First-principles data

| crystal | symmetry | theory | G-modulus [GPa] | tensile modulus [GPa] |
|---|---|---|---|---|
| orthorhombic FePaC2 | Amm2 | r²SCAN | 98.4 | 255 |
| trigonal RhOsTh3Sb3 | P3m1 | r²SCAN | 43 | 111 |
| monoclinic NaOH·H2O | Cc | r²SCAN | 9.1 | 24.3 |
| trigonal PtLa4O5 | P-3m1 | r²SCAN | 39 | 106 |
| ErMoC2 | Pnma | r²SCAN | 117 | 296 |
| monoclinic Tl2OHCl | P2_1/m | vdW-DF-cx | 5.3 | 14.6 |
| rhombohedral RhAlLa2O6 | R-3 | r²SCAN | 77 | 204 |
| triclinic KNaN2O4 | P-1 | GGA-PBEsol | 8 | 22 |